Calculated properties

formula; space group; system; theory; remark; result
α-LiAlO2; R-3m, no. 166; uniaxially strained by +2.4% along [1-100], zero transverse strain; vdW-DF-C09; -; "strain energy per atom 5.665 meV/atom; σ_uniaxial (tensile > 0) 8.978 GPa"
PdPtGeSi; Pmn21; -; GGA-PBEsol; -; N(E) within ~0.2 eV of EF 0.266 states/eV per atom
TiZrS4; P-6m2, no. 187; in the unit cell of TiMoS4; PBE+D3(BJ); doubtful; N(E) within ~0.2 eV of EF 0.187 states/eV per atom
GeSiO4; P-421m, no. 113; -; SevenNet-0 (machine-learned potential); -; enthalpy of formation -2.1 eV per atom